Compound & Space group & System & Theory & Remark & Result \\
\hline
zinc-blende GaAs & F-43m & Bi on Ga's site, in its lowest form at each charge & r2SCAN meta-GGA & - & diagonal component of the isotropic elastic dipole tensor, P$_{11}$ = P$_{22}$ = P$_{33}$ (charge state 0, positive for lattice expansion) 10.9 eV \\
zinc-blende InP & - & $\mathrm{Al_{i}}$ defect, at the lowest point of the migration energy curve & r2SCAN meta-GGA & a rival form or path lies close; this method missed its lab check & elastic dipole P at charge +1, Fermi level at the valence band maximum, with P$_{ij}$ = P δ$_{ij}$ (positive for expansion of the host) 9.8 eV \\